First-principles data

Task: estimate the r²SCAN result for the Zr-Re compound Zr₈Re (P6̄m2) (remark: the magnetic order is undecided).
Answer: net magnetization 0.08 μB per atom

Measurements on WS2 (P63/mmc) find a thermal conductivity of 53 W/(m K) (bilayer).
Q: What does Boltzmann equation in r2SCAN+rVV10 give for tungstenite (WS₂) (P6₃/mmc) (temperature: 300)?
A: The average κ_lat (r2SCAN+vdW, 300 K) is 130.1 W/mK, the lattice thermal conductivity along the least conductive direction at 300 K (BTE, r2SCAN) is 1.91 W/mK, the κph anisotropy ratio (max/min, 300 K, r2SCAN-BTE) is 101.68, the average relative linewidth ⟨Γ/ω⟩ at 300 K from the r2SCAN phonon Boltzmann equation is 0.15 % and the coherence fraction κC/(κP + κC) at 300 K from r2SCAN BTE calculations is 0.03 %.

Task: estimate the r²SCAN result for the platinum scandium nitride PtSc₆N₄ (I4/mmm).
Answer: shear modulus G 105 GPa and Young's modulus E 261 GPa

Task: estimate the r2SCAN, with independent particles result for the lanthanum bismuth telluride La₃BiTe₂ (P3̄m1) (gap: HSE06, wavelength: 248, period: 100, width: 30, height: 150).
Answer: index of refraction of the film at 248 nm 2.41 and k_film(248 nm) 2.03

Task: estimate the r²SCAN result for the (112) surface of CuNi6O12 (I41/amd).
Answer: surface energy σ 1.19 J/m2

Task: estimate the r²SCAN result for the (110) surface of LaZn10Al (I41/amd).
Answer: surface energy σ 1.09 J/m2

Q: What does Boltzmann equation in PET-OMat, on a structure that the potential relaxed and DFT didn't give for the europium tantalum tungsten sulfide EuTa₂WS₆ (Amm2) (temperature: 300)?
A: The ratio of coherences' conductivity κC to total lattice thermal conductivity at 300 K (Boltzmann equation, machine-learned force field) is 0.46 %, the 4-phonon scattering normalised by total scattering for heat-transporting modes at 300 K (phonon Boltzmann equation, MLFF) is 9.3 %, the Λ50 at 300 K (phonon BTE, MLIP) is 67.3 nm, the lattice thermal conductivity along the a axis at 300 K from the Boltzmann transport equation with a machine learning interatomic potential is 3.98 W/mK, the lattice contribution to the thermal conductivity along b at 300 K (Boltzmann transport, ML interatomic potential) is 22.53 W/mK and the κL along c at 300 K (MLIP-BTE) is 10.23 W/mK.

Q: What does harmonic phonons (r2SCAN+U+rVV10, with PBEsol+U's Born charges) give for orthorhombic CuGeO₃ (Pmma)?
A: The lowest optical phonon frequency at Γ from r2SCAN+U (negative if imaginary) is 58 1/cm, the centroid of the r2SCAN+U phonon DOS is 394 1/cm, the maximum phonon frequency ω_max calculated with r²SCAN+U is 882 1/cm, the zero-point vibrational energy (ZPVE) calculated with r2SCAN+U is 73.3 meV atom⁻¹ and the r2SCAN+U+vdW harmonic vibrational specific heat per unit volume at T = 298 K is 2.59 MJ/(m³·K).

Task: estimate the r²SCAN result for the iron oxide Fe₅O₈ (Cmc2₁).
Answer: largest site-resolved magnetic moment 3.72 Bohr magnetons, saturation magnetic polarisation Js 0.00 T and energetic preference for ferromagnetism over the lowest-lying alternative ordering -276 meV per magnetic atom

Task: estimate the r²SCAN result for the potassium barium bismuth oxide KBa₅Bi₆O₁₈ (P3).
Answer: net magnetization 0.00 μB per atom

Task: estimate the r²SCAN result for the cesium titanium oxide Cs₂TiO₃ (Cmce).
Answer: shear modulus G 14 GPa and Young's modulus E 37 GPa

Q: What does Boltzmann equation in r2SCAN+rVV10 give for Be₄PoTe₃ (P4̄3m) (temperature: 300)?
A: The average κ_lat (r2SCAN+vdW, 300 K) is 41.7 W/mK, the lattice thermal conductivity along the least conductive direction at 300 K (BTE, r2SCAN) is 41.70 W/mK, the κph anisotropy ratio (max/min, 300 K, r2SCAN-BTE) is 1.00, the average relative linewidth ⟨Γ/ω⟩ at 300 K from the r2SCAN phonon Boltzmann equation is 0.29 % and the coherence fraction κC/(κP + κC) at 300 K from r2SCAN BTE calculations is 0.50 %.